Relaxed structures from a DFT study of NH2 adsorbed on bare InAs(110)

They can include metastable forms and reference structures, such as a clean host or a free molecule. Learned potentials proposed many of the starting structures, and made any amorphous part.

A slab (As30H2In30N, net moment 1 μB), relaxed in r2SCAN+rVV10 with the first 24 atoms held:
63
Lattice="12.9027 0 0 0 12.1648 0 0 0 26" pbc="T T F"
As 2.15 1.718 5.001
As 6.451 1.719 5
As 10.752 1.718 5.001
As 2.151 7.801 5
As 6.451 7.801 5
As 10.752 7.801 5
In 0 0.429 5.724
In 4.301 0.43 5.723
In 8.601 0.43 5.723
In 0 6.512 5.723
In 4.301 6.512 5.723
In 8.602 6.512 5.723
In 2.15 3.001 7.326
In 6.451 3 7.326
In 10.753 3.001 7.326
In 2.151 9.083 7.326
In 6.451 9.083 7.326
In 10.752 9.083 7.326
As 0 4.536 7.421
As 4.301 4.535 7.42
As 8.602 4.535 7.42
As 0 10.617 7.421
As 4.301 10.618 7.421
As 8.602 10.618 7.421
As 6.453 1.504 9.513
As 10.753 1.543 9.561
As 2.139 1.552 9.571
In 4.304 6.087 9.567
In 8.619 6.084 9.565
In 12.899 6.065 9.573
As 2.14 7.622 9.554
As 6.461 7.633 9.57
As 10.764 7.639 9.566
In 8.623 12.141 9.59
In 4.277 12.161 9.554
In 12.896 12.151 9.577
In 6.479 3.047 11.639
As 4.307 4.546 11.725
As 8.633 4.537 11.715
As 12.873 4.516 11.713
As 4.296 10.569 11.663
As 12.883 10.633 11.741
In 10.732 2.924 11.831
In 2.147 3.024 11.794
In 2.117 9.075 11.78
In 6.512 9.099 11.801
In 10.701 9.103 11.796
As 8.602 10.7 11.78
In 4.149 0.334 13.375
In 0.008 0.452 13.444
In 8.59 6.504 13.425
In 12.883 6.509 13.39
In 4.301 6.555 13.391
As 6.532 1.413 13.741
In 8.89 12.123 14.042
As 2.131 7.805 14.114
As 6.452 7.821 14.131
As 10.742 7.806 14.121
As 2.157 1.757 14.154
As 10.827 1.782 14.202
N 6.419 2.742 15.079
H 5.476 3.12 15.097
H 6.575 2.313 15.987

A slab (As30H2In30N, net moment 1 μB), relaxed in r2SCAN+rVV10 with the first 24 atoms held:
63
Lattice="12.9027 0 0 0 12.1648 0 0 0 26" pbc="T T F"
As 2.15 1.718 5.001
As 6.451 1.719 5
As 10.752 1.718 5.001
As 2.151 7.801 5
As 6.451 7.801 5
As 10.752 7.801 5
In 0 0.429 5.724
In 4.301 0.43 5.723
In 8.601 0.43 5.723
In 0 6.512 5.723
In 4.301 6.512 5.723
In 8.602 6.512 5.723
In 2.15 3.001 7.326
In 6.451 3 7.326
In 10.753 3.001 7.326
In 2.151 9.083 7.326
In 6.451 9.083 7.326
In 10.752 9.083 7.326
As 0 4.536 7.421
As 4.301 4.535 7.42
As 8.602 4.535 7.42
As 0 10.617 7.421
As 4.301 10.618 7.421
As 8.602 10.618 7.421
As 2.143 1.524 9.526
As 6.457 1.512 9.541
In 4.347 6.111 9.536
In 12.852 6.101 9.537
As 2.146 7.593 9.528
As 10.752 1.545 9.577
In 8.599 6.035 9.611
As 10.72 7.649 9.573
As 6.48 7.666 9.589
In 8.619 12.146 9.571
In 12.886 12.145 9.583
In 4.296 12.153 9.584
In 2.151 3.087 11.649
As 4.344 4.543 11.641
As 12.853 4.532 11.638
In 2.123 9.049 11.735
As 4.255 10.644 11.75
As 8.623 10.595 11.712
In 6.429 2.937 11.779
As 8.615 4.446 11.766
In 10.813 9.108 11.812
As 0.041 10.678 11.75
In 10.79 2.895 11.883
In 6.434 9.11 11.851
In 4.32 6.481 13.364
In 8.609 6.495 13.388
In 12.884 6.462 13.366
In 8.748 0.344 13.482
In 3.559 0.132 13.684
In 0.257 0.29 13.729
As 6.27 1.199 13.806
As 2.073 2.199 14.061
As 2.147 7.727 14.058
As 6.453 7.77 14.139
As 10.762 7.779 14.117
As 10.865 1.618 14.232
H 1.837 10.22 14.82
N 1.887 11.241 14.819
H 1.935 11.525 15.797

A slab (As30H2In30N, net moment 1 μB), relaxed in r2SCAN+rVV10 with the first 24 atoms held:
63
Lattice="12.9027 0 0 0 12.1648 0 0 0 26" pbc="T T F"
As 2.15 1.718 5.001
As 6.451 1.719 5
As 10.752 1.718 5.001
As 2.151 7.801 5
As 6.451 7.801 5
As 10.752 7.801 5
In 0 0.429 5.724
In 4.301 0.43 5.723
In 8.601 0.43 5.723
In 0 6.512 5.723
In 4.301 6.512 5.723
In 8.602 6.512 5.723
In 2.15 3.001 7.326
In 6.451 3 7.326
In 10.753 3.001 7.326
In 2.151 9.083 7.326
In 6.451 9.083 7.326
In 10.752 9.083 7.326
As 0 4.536 7.421
As 4.301 4.535 7.42
As 8.602 4.535 7.42
As 0 10.617 7.421
As 4.301 10.618 7.421
As 8.602 10.618 7.421
As 6.457 1.509 9.517
In 4.282 0.001 9.552
As 10.753 1.545 9.561
As 2.142 1.554 9.571
In 4.302 6.084 9.568
In 8.611 6.078 9.57
In 12.899 6.064 9.574
As 2.14 7.623 9.556
As 6.457 7.632 9.569
As 10.76 7.632 9.563
In 8.623 12.143 9.587
In 12.899 12.156 9.575
In 6.462 3.016 11.675
As 4.304 4.543 11.726
As 8.615 4.53 11.728
As 12.864 4.515 11.715
As 4.3 10.573 11.661
As 12.886 10.642 11.74
In 10.721 2.922 11.833
In 2.14 3.028 11.794
In 2.118 9.08 11.78
In 6.516 9.1 11.798
In 10.709 9.11 11.781
As 8.605 10.698 11.771
In 4.127 0.327 13.374
In 8.608 6.535 13.4
In 12.89 6.513 13.386
In 4.299 6.553 13.387
In 12.9 0.458 13.45
As 6.515 1.359 13.781
As 2.135 7.811 14.112
As 6.455 7.817 14.128
As 10.755 7.824 14.113
In 8.88 12.085 14.06
As 2.149 1.763 14.156
As 10.803 1.772 14.202
N 6.271 2.421 15.314
H 5.389 2.923 15.261
H 7.012 3.114 15.367

A slab (As30H2In30N, net moment 1 μB), relaxed in r2SCAN+rVV10 with the first 24 atoms held:
63
Lattice="12.9027 0 0 0 12.1648 0 0 0 26" pbc="T T F"
As 2.15 1.718 5.001
As 6.451 1.719 5
As 10.752 1.718 5.001
As 2.151 7.801 5
As 6.451 7.801 5
As 10.752 7.801 5
In 0 0.429 5.724
In 4.301 0.43 5.723
In 8.601 0.43 5.723
In 0 6.512 5.723
In 4.301 6.512 5.723
In 8.602 6.512 5.723
In 2.15 3.001 7.326
In 6.451 3 7.326
In 10.753 3.001 7.326
In 2.151 9.083 7.326
In 6.451 9.083 7.326
In 10.752 9.083 7.326
As 0 4.536 7.421
As 4.301 4.535 7.42
As 8.602 4.535 7.42
As 0 10.617 7.421
As 4.301 10.618 7.421
As 8.602 10.618 7.421
As 2.152 1.524 9.529
As 6.457 1.545 9.558
As 10.75 1.544 9.563
In 0.004 6.081 9.568
In 4.311 6.079 9.569
In 8.597 6.066 9.57
As 2.157 7.633 9.568
As 6.457 7.636 9.567
As 10.746 7.62 9.556
In 4.317 12.162 9.57
In 8.6 12.151 9.576
In 12.893 12.157 9.56
In 2.175 3.017 11.718
As 0.011 4.53 11.714
As 4.321 4.54 11.723
As 8.58 4.508 11.698
As 8.587 10.626 11.733
As 12.895 10.575 11.676
As 4.298 10.678 11.716
In 6.431 2.943 11.821
In 10.75 3.015 11.785
In 2.196 9.094 11.804
In 6.416 9.093 11.807
In 10.723 9.068 11.79
In 8.605 0.44 13.437
In 12.777 0.375 13.368
In 0.002 6.528 13.392
In 4.327 6.531 13.418
In 8.586 6.495 13.38
As 2.246 1.364 13.773
In 4.64 12.127 13.911
As 10.749 1.752 14.14
As 2.157 7.801 14.123
As 6.472 7.818 14.141
As 10.741 7.785 14.111
As 6.506 1.765 14.173
H 3.758 10.119 15.396
N 4.596 10.692 15.392
H 4.741 11.027 16.338
